DFT results

Crystal	Case	Theory	Remark	Activation free energy at 25 °C (largest rise from the reactants or any earlier minimum) [kJ mol⁻¹]	log10 of the reaction rate per bond in 1/s from the Eyring equation at 25 °C with 1 M etchant
reaction in which HF in water splits the Si–N bond of SiF-NH at one vertex of a Si4(NH)6 cage mimicking silicon nitride (all other vertices bearing H)	3 further explicit waters, etchant at 1 mol/L, associative path	PBE0-D3(BJ)/SMD//B3LYP-D4	this method missed its lab check; ωB97M-V's Si-N barriers are far below those from measured etch rates	36.5	6.4